Compound	Symmetry	System	Theory	Remark	Result
Cs₂NaCuO₂	C2/m, #12	-	DFT-HSE06	-	calculated minimum vertical band gap 2.476 eV
ordered Cd₀.₅Zn₀.₅S₀.₅Se₀.₅	Pmc2₁, #26	+2.4% uniaxial strain along [010]	DFT-PBEsol	doubtful	average high-frequency dielectric constant 7.016; direction-averaged n(0) 2.649
GeSi15	Amm2	+0.5% biaxial strain in the (010) plane	CHGNet 0.3.0 (machine-learned potential)	-	strain energy per atom 0.307 meV per atom; average of the two in-plane principal stresses (tension taken as positive) 0.509 GPa
ordered ZnS₀.₅Se₀.₅	P4/mmm, #123	-	DFT-PBEsol	-	average volume per atom 17.3 Å^3/atom